Simulation summary

We ran r2SCAN on potassium graphite in Fmmm and found that its magnetic moment per atom is 0.0 μB/atom.

When gamma-titanium monohydride in P4_2/mmc is calculated with r2SCAN, the r2SCAN resistivity of a square wire of width 8 nm at 300 K is 22.2 μΩ cm.

When GdIrH6 in F-43m is calculated with r2SCAN, the ω_max(Γ) without LO-TO splitting is 2097 1/cm, the lowest optical phonon frequency is 134 1/cm and the frequency ω for in-phase motion of hydrogen and its periodic copies is 1298 1/cm.

When LaCu3Se3 in P-31m is calculated with HSE06, the volume is 22 Å³ per atom.